Calculated properties

When TlPb2S2Cl (space group I4/mmm) is calculated with r²SCAN+rVV10, the theoretical VBM–CBM gap is 1.45 eV.

When rhombohedral BiSbS3 (space group No. 160) is calculated with HSE, the theoretical VBM–CBM gap is 1.22 eV.

When buetschliite (K2Ca(CO3)2) is calculated with HSE, the theoretical VBM–CBM gap is 6.35 eV.

When Zn4SeS3 (space group P-43m) is calculated with HSE, the theoretical VBM–CBM gap is 3.03 eV.

We ran HSE on rhombohedral K2TiMoO6 (space group No. 160) and found that its theoretical VBM–CBM gap is 3.22 eV.

We ran HSE on tetragonal LaCdSbO (space group No. 129) and found that its theoretical VBM–CBM gap is 1.33 eV.

We ran HSE on orthorhombic NaCaInAs2 (space group No. 36) and found that its theoretical VBM–CBM gap is 0.77 eV.

We ran HSE on orthorhombic RbScZnPo3 (space group No. 63) and found that its theoretical VBM–CBM gap is 1.33 eV.